crystal; symmetry; theory; net magnetization [μB/atom]
ZnMnIn2Br6; P1, no. 1; r²SCAN+U+rVV10; 0.00
KMnO2; P21/m; r²SCAN+U; 0.00